Simulation summary

## Lu1 O8 Sc1 V2 (No. 82)
LAK results
remark: doubtful: it includes the strain energy of another functional's geometry
energy of mixing from ScVO4 and LuVO4 in the I41/a structure: 5.536 meV/atom